First-principles data

Q: What does dielectric-dependent PBE0 give for an a-Dy0.8Al0.2O1.09N0.27/InGaAs2 stack (remark: a learned potential made the glass; this method failed its lab check; 4f levels left out)?
A: The calculated band-gap energy of the gate insulator is 4.056 eV.

Task: estimate the dielectric-dependent PBE0 result for an a-Al0.9Ti0.1O1.55/single-layer WS2 stack (remark: a learned potential made the glass; this method failed its lab check).
Answer: calculated band-gap energy of the gate insulator 6.972 eV

Task: estimate the dielectric-dependent PBE0 result for an a-La0.9Sc0.1O1.5/GaN stack (remark: a learned potential made the glass).
Answer: calculated band-gap energy of the gate insulator 4.991 eV

Q: What does dielectric-dependent PBE0 give for amorphous Zr0.8Al0.2O1.9 on GaN (remark: a learned potential made the glass)?
A: The calculated band-gap energy of the gate insulator is 5.798 eV.

Q: What does dielectric-dependent PBE0 give for an a-P0.7Sc0.3O2.2/InGaP2 stack (remark: a learned potential made the glass; this method failed its lab check)?
A: The calculated band-gap energy of the gate insulator is 9.075 eV.

Q: What does dielectric-dependent PBE0 give for an a-TiO2/single-layer MoSe2 stack (remark: a learned potential made the glass; this method failed its lab check)?
A: The calculated band-gap energy of the gate insulator is 4.660 eV.

Task: estimate the dielectric-dependent PBE0 result for an a-SiO1.45N0.36/Ge stack (remark: a learned potential made the glass; this method failed its lab check).
Answer: calculated band-gap energy of the gate insulator 7.396 eV

Task: estimate the dielectric-dependent PBE0 result for an a-La0.7Be0.3O1.35/4H-SiC stack (remark: a learned potential made the glass).
Answer: calculated band-gap energy of the gate insulator 5.672 eV